First-principles data

We ran rev-vdW-DF2 on wurtzite-derived Mg2SbN3 and found that its volume is 14 Å³ per atom.
When Fe2CoNi (P4/mmm) is calculated with r2SCAN, the volume is 11 Å³ per atom.